DFT results

| Formula | Symmetry | Case | Theory | Remark | Result |
|---|---|---|---|---|---|
| Ta2SrLi2Se7 | I4/mmm | - | PBE | - | density of states within about 0.4 eV of the Fermi energy 0.263 states/eV per atom |
| Zn2HfSnO6 | R3 | +2% biaxial strain in the (0001) plane, other dimensions held | optB88-vdW | doubtful: the cells may differ in a second way, such as a distortion that only some of them made, so their differences needn't come from the stated change | calculated band gap Eg 2.68 eV |
| MoSSe | - | sheet, +3.6% uniaxial strain along a shortest lattice vector, other dimensions held | Stillinger-Weber (force field) | - | lowest optical phonon frequency at Γ (imaginary shown as negative) 200.0 cm-1 |
| Ti6BSi2 | P-62m | -0.8% biaxial strain parallel to (0001) | PBEsol | - | calculated band gap Eg 0.00 eV |
| t-ZrO2 | - | +1.5% [110] uniaxial strain, lateral dimensions fixed | PBEsol | - | mean distance to the closest neighbouring atom 2.080 Å; minimum first-shell coordination distance d_min of Zr 2.080 Å; longest Zr–X distance (X = first-shell neighbor) 2.080 Å |
| NbTiCrN3 | P-3m1 | P-3m1 ordering, 33% unlike pairs | MS2 | doubtful: it includes the strain energy of another functional's geometry | energy relative to the P3m1 ordering -1.967 meV/atom |
| NbMoS4 | - | sheet | PBEsol | - | workfunction 6.06 eV |
| ordered Ba0.5Sr0.5F2 | P4/nmm | - | PBEsol | - | density 4.732 g/cc; mean distance to the closest neighbouring atom 2.562 Å; cell parameter a 4.197 Å; c 11.99 Å; ⟨dNN⟩ (Ba site, 8-fold coordination) 2.633 Å |